## a-Y0.6Er0.4O1.5 on SiGe
r2SCAN results
remark: a learned potential made the glass; this method failed its lab check
gate insulator density ρ_ins: 6.437 g/cc
optical dielectric constant of the insulator: 3.768

## amorphous Ta0.5Ti0.5O1.64N0.41 on GaN
r2SCAN results
remark: a learned potential made the glass
gate insulator density ρ_ins: 5.967 g/cc
optical dielectric constant of the insulator: 5.340

## a-Ti0.6Si0.4O2 on GaN
r2SCAN results
remark: a learned potential made the glass
gate insulator density ρ_ins: 2.701 g/cc
optical dielectric constant of the insulator: 3.243

## a-Si0.7Hf0.3O2 on Ga2AsP
r2SCAN results
remark: a learned potential made the glass; this method failed its lab check
gate insulator density ρ_ins: 3.711 g/cc
optical dielectric constant of the insulator: 2.463

## a-HfO2 on 1L WS2
r2SCAN results
remark: a learned potential made the glass; this method failed its lab check
gate insulator density ρ_ins: 8.912 g/cc
optical dielectric constant of the insulator: 4.128

## amorphous Dy0.6In0.4O1.5 on 4H-SiC
r2SCAN results
remark: a learned potential made the glass
gate insulator density ρ_ins: 7.647 g/cc
optical dielectric constant of the insulator: 3.996

## a-Ge0.8Ga0.2O1.9 on GaN
r2SCAN results
remark: a learned potential made the glass
gate insulator density ρ_ins: 3.772 g/cc
optical dielectric constant of the insulator: 2.679

## a-Si0.7Mg0.3O1.7 on SiGe
r2SCAN results
remark: a learned potential made the glass; this method failed its lab check
gate insulator density ρ_ins: 2.365 g/cc
optical dielectric constant of the insulator: 2.247

## a-GeO2 on Si3Ge
r2SCAN results
remark: a learned potential made the glass; this method failed its lab check
gate insulator density ρ_ins: 3.559 g/cc
optical dielectric constant of the insulator: 2.553

## a-Sc2Si2O7 on GaAs
r2SCAN results
remark: a learned potential made the glass; this method failed its lab check
gate insulator density ρ_ins: 2.704 g/cc
optical dielectric constant of the insulator: 2.813

## a-Ga0.8Zr0.2O1.6 on SiGe3
r2SCAN results
remark: a learned potential made the glass; this method failed its lab check
gate insulator density ρ_ins: 4.921 g/cc
optical dielectric constant of the insulator: 3.559

## a-Ga2O3 on GaAs
r2SCAN results
remark: a learned potential made the glass; this method failed its lab check
gate insulator density ρ_ins: 4.987 g/cc
optical dielectric constant of the insulator: 3.396

## a-Be0.8Ta0.2O1.3 on GaN
r2SCAN results
remark: a learned potential made the glass
gate insulator density ρ_ins: 4.441 g/cc
optical dielectric constant of the insulator: 3.129

## a-P0.9Nb0.1O2.5 on 1L MoSe2
r2SCAN results
remark: a learned potential made the glass; this method failed its lab check
gate insulator density ρ_ins: 1.990 g/cc
optical dielectric constant of the insulator: 2.057

## a-P0.9Si0.1O2.45 on Si
r2SCAN results
remark: a learned potential made the glass; this method failed its lab check
gate insulator density ρ_ins: 1.962 g/cc
optical dielectric constant of the insulator: 2.000

## a-Si0.9Al0.1O1.95 on 1L WS2
r2SCAN results
remark: a learned potential made the glass; this method failed its lab check
gate insulator density ρ_ins: 2.259 g/cc
optical dielectric constant of the insulator: 2.162